Computed values

Formula  System  Method  Remark  Minimum energy thermochemically required for the reaction at 0 K [eV]
gas-phase DEA reaction SiHClI + e⁻ → SiClI⁻ + H  -  r2SCAN-D4//ωB97X-D3(BJ)  not checked against measurements  0.59
appearance of O⁺ from gaseous OsO2F under electron impact (co-products: OsOF + 2 e⁻)  -  B2GP-PLYP-D3(BJ)//ωB97X-D3(BJ)  not checked against measurements  19.92
gas-phase ion-pair formation e⁻ + SeCl(NMe2) → SeCl⁻ + NMe2⁺ + e⁻  -  CCSD(T)//ωB97X-D3(BJ)  not checked against measurements; a ground state's spin is unsure; the ion is taken intact, though it has a lower isomer  8.90
gas-phase dissociative ionization e⁻ + CoMe2 → CoMe⁺ + CH3 + 2 e⁻  -  r2SCAN-D4//ωB97X-D3(BJ)  not checked against measurements  9.54
the gas-phase dissociative ionization e⁻ + AlCl2(NSi2H6) → AlCl(NSi2H6)⁺ (rearranged) + Cl + 2 e⁻  -  B2GP-PLYP-D3(BJ)//ωB97X-D3(BJ)  not checked against measurements  11.81
gas-phase ion-pair formation e⁻ + WCp2H → WCp2⁺ + H⁻ + e⁻  -  PBE0-D3(BJ)//ωB97X-D3(BJ)  not checked against measurements  8.13
gas-phase DEA reaction C2F5Br + e⁻ → C2F5⁻ + Br  parent molecule: bromopentafluoroethane  r2SCAN-D4//ωB97X-D3(BJ)  not checked against measurements  1.20
gas-phase ion-pair formation e⁻ + NiCl2(OMe2) → NiCl2⁻ + Me2O⁺ + e⁻  -  PBE0-D3(BJ)//ωB97X-D3(BJ)  not checked against measurements  7.61
the gas-phase dissociative electron attachment e⁻ + TeOBr → TeO⁻ + Br  -  PBE0-D3(BJ)//ωB97X-D3(BJ)  not checked against measurements  0.45
gas-phase dissociative ionization e⁻ + Si(OH)(OMe)2 → Si(OMe)2⁺ + OH + 2 e⁻  -  CCSD(T)//ωB97X-D3(BJ)  not checked against measurements  11.96
the gas-phase dissociative electron attachment e⁻ + SnFI → SnI + F⁻  -  PBE0-D3(BJ)//ωB97X-D3(BJ)  not checked against measurements  1.61
appearance of H⁺ from gaseous CH3I under electron impact (co-products: CH2I + 2 e⁻)  -  PBE0-D3(BJ)//ωB97X-D3(BJ)  -  17.78